Simulation summary

Compound  Symmetry  Theory  Computed electronic band gap [eV]
D022 Pt3V  I4/mmm, No. 139  PBEsol+DMFT  0.00